Task: estimate the HSE06 hybrid DFT result for a neutral Sn vacancy in Sr2Zn6Sn3 (space group P31m) (33-atom cell).
Answer: average DOS within approximately ±0.4 eV of the Fermi level 0.252 states/eV per atom

Q: What does vdW-DF-cx give for niobium incorporated on the hafnium sublattice (Nb_Hf) in CaHfP4Y2 (space group P2/m) (1 in 4)?
A: The average DOS within approximately ±0.4 eV of the Fermi level is 0.199 states/eV per atom.

Q: What does DFT-LDA give for a neutral zinc-on-copper antisite (Zn_Cu) (site 2 of 3) in Ca2Cu4Ge3Zn (space group P-4m2) (30-atom cell)?
A: The average DOS within approximately ±0.4 eV of the Fermi level is 0.388 states/eV per atom.

Task: estimate the vdW-DF3-opt2 result for CGe3Si2 (space group P3m1).
Answer: average DOS within approximately ±0.4 eV of the Fermi level 0.117 states/eV per atom